First-principles data

r2SCAN run on cubic hafnium(IV) nitride [#220] finished: energy above the ground-state hull = 87 meV/atom, cohesive energy E_c = 7.25 eV/atom, density = 13.02 g/cm³, ΔE_f with SOC = -1.784 eV/atom [lab value: density 13.06 g/cm³ (cubic (c-Hf3N4))]
r2SCAN run on Ni31Si12 [P321], (0001) surface, ending in 3 Ni over Si finished: work function = 4.8 eV
r2SCAN with HSE06 band edges run on BaLu2O4 [Pnma], interstitial Ba (remark: further charges may be stable) finished: unpaired-electron count n_unp at a net charge of +2 = 0.00, unpaired-electron count n_unp at a net charge of +1 = 1
HSE06 run on TbPtSb [#216], substitutional Se impurity at the Sb site (Se_Sb) (remark: further charges may be stable; 4f levels left out) finished: (+/0) defect level above the top of the valence band = 0.81 eV, (+/0) defect level below the bottom of the conduction band = 0.00 eV
r2SCAN with HSE06 band edges run on chalcopyrite BeSnP₂, substitutional Cr impurity at the Sn site (Cr_Sn) (remark: further charges may be stable) finished: unpaired-electron count n_unp at a net charge of 0 = 2, unpaired-electron count n_unp at a net charge of -1 = 3
r2SCAN with HSE06 band edges run on Ba2Cu2Cd2S5 [C2/m], interstitial H, in the growth that favours it most finished: formation energy with the Fermi level at midgap = 1.52 eV
r2SCAN+rVV10 with HSE06 band edges run on antifluorite potassium telluride, substitutional Br impurity at the Te site (Br_Te), in the growth limit that most favours this defect finished: energy of formation for net charge +1 with the electron chemical potential at the VBM = -1.89 eV, energy of formation for net charge 0 with the electron chemical potential at the VBM = 0.96 eV
r2SCAN+rVV10 run on SbTeSe3 [P21/m], (110) surface, ending in Se over 2 Se finished: outward displacement of the outermost Se atoms relative to the slab centre = -0.14 angstrom
r2SCAN with HSE06 band edges run on MgGeN2 [Cm], Ce on Mg's site, site 2a at 0.25 0 0.75 (remark: further charges may be stable) finished: (2+/+) defect level above the top of the valence band = 1.18 eV, (2+/+) defect level below the bottom of the conduction band = 1.58 eV
r2SCAN run on KTlO [C2/m], (100) surface, ending in K over Tl, from the bulk band edges finished: ionization potential = 3.6 eV
r2SCAN run on HfZrN2 [P63/mmc], (10-10) surface, ending in Zr (out of ZrN2) over 2 N (out of ZrN2) and 2 Hf finished: work function = 3.1 eV
r2SCAN+rVV10 with HSE06 band edges run on CdSnSbP [#9], substitutional O impurity at the P site (O_P), in the growth limit that most favours this defect (remark: further charges may be stable) finished: energy of formation for net charge +1 with the electron chemical potential at the VBM = 1.71 eV, energy of formation for net charge 0 with the electron chemical potential at the VBM = 2.08 eV, energy of formation for net charge -1 with the electron chemical potential at the VBM = 2.36 eV
r2SCAN run on CaPt₃.₈Zn₁.₂ [#191], random-alloy phase finished: volume per atom = 18 Å³/atom
r2SCAN+rVV10 run on K4CdCl6 [R-3c], (01-12) surface, ending in Cl over 2 K and, on the other side, ending in Cl over K finished: surface energy averaged over both terminations = 0.35 J m-2, occupied surface-state energy referenced to the valence band top = 0.71 eV, average isotropic surface stress (positive = tensile) = 0.1 N/m
r2SCAN with HSE06 band edges run on LiCa₂C₃H [#127], C monovacancy (V_C), Wyckoff position 2d (0, 0.5, 0), growth conditions most favorable for the defect finished: formation energy with the Fermi level at midgap = 1.37 eV
r2SCAN run on Ag2ZnGeSe4 [I-4], self-trapped electron (remark: no self-trapped carrier was found) finished: E_trap = 0.00 eV